Formula & Space group & System & Functional & Result \\
\hline
Ba3ZnRu2O9 & P63/mmc & - & r2SCAN and HSE06 & ε$_{inf}$ 5.11; ionic part of the relative permittivity 16.2; optical refractive index 2.26; birefringence 0.202; normal-incidence reflectance below the band gap 0.149; electronic polarizability α$_e$ 28.3 Å³ per formula unit \\
α-titanium nitride iodide & Pmmn & at a temperature of 300 K & r2SCAN+rVV10 & percentage ratio of third-order to harmonic forces under classical thermal sampling 15; percent of heat-carrying phonon scattering due to four-phonon processes 11; percent of lattice heat conduction due to interband phonon tunneling 1 \\
EuTiO$_3$Cl & C2/m & - & r2SCAN meta-GGA & formation energy relative to the convex hull 0.0 meV per atom; cohesive energy 5.91 eV per atom; ρ$_{calc}$ 5.09 g/cc \\
Ho6WO12 & R-3 & - & r2SCAN meta-GGA & mean on-site interatomic force constant (IFC) for Ho 255 N/m; mean on-site interatomic force constant (IFC) for W 547 N/m; mean on-site interatomic force constant (IFC) for O 200 N/m \\